TaNb2O8 [C2/m]; r²SCAN; average discharge voltage to a 0.05 V cutoff vs. Li metal 1.03 V; Li storage capacity down to 0.05 V 867 mAh/g; volume change on Li uptake down to 0.05 V 67 %